First-principles data

At the rev-vdW-DF2 level, the reaction CH2C(CH2)NH* → CH2C(CH2)N* + H* on Al/Cu-terminated η2-CuAl(001) (axes b < c < a) shows a TS N···H distance (bond cleavage) of 1.86 Å, a ν‡ (magnitude of the imaginary frequency, fixed slab) of 814 cm^-1, a q_ads(TS), net Bader charge of -2.10 e and a ZPVE correction to the forward barrier height of -0.22 eV.
According to rev-vdW-DF2, NH3* dissociation to NH2* + H* on C2H5/Ru(0001) with 5.9 C2H5 species/nm² (surface cell area 1.02 nm²) has a TS N···H distance (bond cleavage) of 1.51 Å, a ν‡ (magnitude of the imaginary frequency, fixed slab) of 1267 cm^-1, a q_ads(TS), net Bader charge of -0.27 e and a ZPVE correction to the forward barrier height of -0.26 eV.